Computed values

At the r2SCAN meta-GGA level, Mg₃RhSn (170) (Cmcm) shows a vacuum work function of 3.73 eV.
According to HSE06 hybrid DFT, Cu₂InGaS₄ (I4̄2m) has a computed Eg^dir of 1.47 eV.
According to r2SCAN+rVV10, Pb₄P₃ (R3̄m) has an incompressibility of 47 GPa.
According to r2SCAN meta-GGA, ordered Zr₀.₅Ti₁.₅As (I4mm) has a ρ_calc of 6.29 g/cm3, an energy above the lowest-energy combination of other phases of 19 meV/atom and an electronic density of states at the Fermi level N(EF) of 0.51 per eV per atom.